First-principles data

1. SrGaSiH (P3m1), under biaxial strain of +2.4% in the (10-10) plane, other dimensions fixed: DFT-PBEsol theoretical band gap 0.23 eV
2. CN2OSe2 (P212121), P = 1 GPa: r2SCAN+D3(BJ) mean electron effective mass 1.19 m_e
3. SrRuTeO6 (P312), under biaxial strain of -2.25% in the (0001) plane, other dimensions fixed: mTASK net magnetic moment 0.22 μB/atom
4. Al5Ga3N8 (C222), +1.5% uniaxial strain along [100]: PET-MAD-S 1.6 (machine-learned potential) volume 8.7 Å³/atom
5. Mn2CrSiS6 (R3): SevenNet-0 (machine-learned potential) shear modulus (Hill average) 29.84 GPa, Young's modulus (Hill average) 78.47 GPa, elastic constant C11 103.8 GPa, elastic constant C12 54.40 GPa, elastic constant C13 50.65 GPa, elastic constant C33 116.6 GPa
6. Ti3Pd5 (P4/mmm), ε_[100] = +2.4%, uniaxial: DFT-HSE06 theoretical band gap 0.00 eV
7. Y2SeO6 (I-42m): DFT-PBEsol mean electron effective mass 0.74 m_e
8. V2MoSe6 (P-6m2), ε_[11-20] = +1%, uniaxial: r2SCAN+rVV10 volume 21.4 Å³/atom
9. ordered CuGa2S3I0.5Br0.5 (P1), P = 3 GPa: DFT-PBEsol (remark: doubtful) hole mass (harmonic mean over directions) 0.499 m_e
10. ScMn2In4 (I4/mmm): DFT-PBEsol net magnetic moment 0.80 μB/atom
11. Mg3Zn4S5Se2 (R3m): MACE-MPA-0 (machine-learned potential) (remark: without LO-TO splitting) highest zone-center phonon frequency 358 cm-1
12. monoclinic tetrathiafulvalene (C6H4S4): rVV10 theoretical smallest direct gap 1.216 eV
13. In2Ru (P4/mmm): DFT-r2SCAN volume 21.1 Å³/atom
14. Nb (Im-3m), +0.8% biaxial strain in the (110) plane: rev-vdW-DF2 reflectance at 589 nm 56.26 %, refractive index at 589 nm 3.280, extinction coefficient at 589 nm 3.417, refractive index at 193 nm 0.693, extinction coefficient at 193 nm 2.733; vs measured: unstrained Nb (Im-3m): refractive index 2.82 (at 633 nm)
15. BaIn4As2 (C2/m): DFT-r2SCAN volume 28.6 Å³/atom
16. PuGe3 (Pm-3m): DFT-PBEsol (remark: not the ground state; doubtful) density of states within about 0.2 eV of the Fermi level 1.598 states/eV per atom
17. Pb3Mg3Se2Te4 (Cm): DFT-PBEsol mean electron effective mass 0.64 m_e
18. BeZn4S3Se2 (I-4m2): DFT-PBEsol elastic constant C13 58.50 GPa, elastic constant C33 107.3 GPa, elastic constant C44 49.01 GPa, Poisson's ratio (Hill average) 0.288, longitudinal speed of sound in a polycrystal 5.204 km/s, transverse speed of sound in a polycrystal 2.841 km/s
19. Ti3VCN (Amm2): RPA@r2SCAN (remark: doubtful: it includes the strain energy of another functional's geometry) formation energy -0.94 eV/atom
20. Co3Ru2Si5 (C2/m): DFT-r2SCAN volume 11.5 Å³/atom
21. SrSi4O9 (P-6c2): GW (G₀W₀@PBEsol) theoretical smallest direct gap 7.271 eV
22. C7H8Se (P21), P = 0.5 GPa: HSE06+D3(BJ) theoretical band gap 4.13 eV
23. MnWB (P4/mbm): HISS (remark: doubtful) elastic constant C44 97.12 GPa, largest spin moment on one atom 4.161 μB, Poisson's ratio (Hill average) 0.201, longitudinal speed of sound in a polycrystal 5.895 km/s, transverse speed of sound in a polycrystal 3.605 km/s, elastic Debye temperature 513.6 K
24. Mo2Ag2CuAl3 (P4mm): BEEF-vdW volume 15.7 Å³/atom
25. Hf3V2C4N (R3m): DFT-r2SCAN formation energy -0.99 eV/atom
26. Bi2ScS4Cl (C2/m), P = 1.5 GPa: SCAN theoretical smallest direct gap 2.228 eV
27. Sr12Si3GeO4 (Pm), +1.5% uniaxial strain along [001]: DFT-r2SCAN mean electron effective mass 0.21 m_e
28. C10H10At2N2Pd (C2/m): r2SCAN+SOC theoretical band gap 1.27 eV
29. Fe2Co3Pt2Ni (Amm2): DFT-r2SCAN (remark: doubtful: it includes the strain energy of another functional's geometry) formation energy -0.14 eV/atom
30. Ir2NiCuAl6 (Amm2), P = 2.5 GPa: vdW-DF-C09 density of states within about 0.2 eV of the Fermi level 0.334 states/eV per atom
31. SiS3 (P21/m), P = 1.5 GPa: r2SCAN+rVV10 density of states within about 0.2 eV of the Fermi level 0.231 states/eV per atom
32. SrHOI (C2/m): DFT-r2SCAN density 4.005 g/cm³, mean distance to the nearest neighbour 1.881 Å, lattice constant a 12.15 Å, lattice constant b 4.411 Å, lattice constant c 7.548 Å, β of the conventional cell 108.4 °